## Zr12CoCd2Ca9O36 in P1, #1
HSE06 results
calculated band gap: 4.91 eV

## GaCsC9SbTe in Cm, #8
r2SCAN+rVV10 results
ΔEf: -0.14 eV/atom